Calculated properties

We ran r²SCAN on Na₁₁Zn₂O₈ in Pmm2 and found that its Zn 3d orbital occupancy per atom is 9.9, its EF-referenced center of mass of the occupied Zn 3d partial DOS is -4.67 eV, its O 2p orbital occupancy per atom is 5.3 and its EF-referenced center of mass of the occupied O 2p partial DOS is -1.22 eV.
When CaZnAsCl in R-3m is calculated with r2SCAN+rVV10, the mean net atomic charge of Ca from Bader analysis is 1.52 e, the mean net atomic charge of Zn from Bader analysis is 0.57 e, the mean net atomic charge of As from Bader analysis is -1.28 e and the mean net atomic charge of Cl from Bader analysis is -0.81 e.
When Ta₃W in Cmcm is calculated with r²SCAN, the average volume per atom is 17.4 A^3/atom.
We ran r2SCAN+U on K₂VO(P₂O₇) in P4bm and found that its ⟨μ_spin(V)⟩ including induced moments is 1 μ_B.
When Ti3Nb3Si2 in R32 is calculated with r²SCAN, the mean net atomic charge of Ti from Bader analysis is 1.01 e, the mean net atomic charge of Nb from Bader analysis is 0.04 e and the mean net atomic charge of Si from Bader analysis is -1.58 e.
When Au₆Zn₂In in C2/m is calculated with r²SCAN, the plasma frequency is 6.89 eV, the √⟨v_F²⟩ is 11.1 ×10⁵ m/s, the electrical resistivity times electron MFP is 11.9 ×10⁻¹⁶ Ω m², the lowest free-carrier plasma energy is 6.52 eV, the ωp,max is 7.18 eV and the electrical resistivity times electron mean free path (ρ·λ) for transport along the best axis is 10.9 ×10⁻¹⁶ Ω m².
When FrTl5Br6 in C2/m is calculated with r2SCAN+rVV10 shifted to the HSE06 gap, the refractive index at 589 nm in a direction 30° from the a axis is 2.18, the nb(589 nm) is 2.18 and the principal index of refraction at λ = 589 nm with vibration direction 49° from c is 2.20.
When C₈H₈Br₂O₂ in P2₁/c is calculated with r2SCAN+rVV10 shifted to the HSE06 gap, the energy at which direct absorption first reaches 1 per micrometre is 4.08 eV, the computed absorption edge offset above Eg is 0.00 eV, the energy at which direct absorption first reaches 10 per micrometre is 4.22 eV, the coefficient of direct absorption for 589 nm light is 0.00 per μm and the ideal PCE at 0.5 μm absorber thickness (direct transitions only) is 0.0 %.
When Pu₂HCl₃ in C2/m is calculated with r2SCAN+U, the product of resistivity and electron mean free path along the least favourable axis is 286 ×10⁻¹⁶ Ω m².
We ran r²SCAN on LaMn₂Ni₃ in P6/mmm and found that its interband ε2 at 3 eV is 16 and its interband ε2 at 5 eV is 6.9.
We ran r²SCAN on Y₃Au₄Zn₂ in Amm2 and found that its product of resistivity and electron mean free path along the least favourable axis is 19.6 ×10⁻¹⁶ Ω m².
We ran r²SCAN on LaAlSi in P-6m2 and found that its real dielectric function ε1(633 nm) is -2.9 and its ε″(633 nm) is 12.
When Hf2Nb2C3 in C2/m is calculated with r²SCAN, the plasma frequency is 3.79 eV, the √⟨v_F²⟩ is 4.97 ×10⁵ m/s, the electrical resistivity times electron MFP is 17.9 ×10⁻¹⁶ Ω m², the lowest free-carrier plasma energy is 3.12 eV, the ωp,max is 4.59 eV and the electrical resistivity times electron mean free path (ρ·λ) for transport along the best axis is 12.6 ×10⁻¹⁶ Ω m².
When Ti3Rh2Pt2 in C2/m is calculated with r²SCAN, the density of electronic states at εF is 0.72 per eV per atom.
We ran r²SCAN on V₂Ni₉Sn in P4/mmm and found that its spectral extent of optical hyperbolicity is 0.00 eV and its mean interband ε″ (800–2500 nm) is 56.
When Tl₂FeCrF₆ in I4/mmm is calculated with r2SCAN+U, the average electron effective mass is 0.48 m₀.